crystal	symmetry	method	ΔEf [eV per atom]
Ba2SrV2O8	P21/m, no. 11	r2SCAN meta-GGA	-3.13
CsCaSb	P63/mmc, no. 194	r²SCAN+rVV10	-0.80
Li3Sc3Nb2C4	P-3m1	r2SCAN meta-GGA	-0.52
SrCrO2	P4/mmm, no. 123	r²SCAN+U+rVV10	-2.55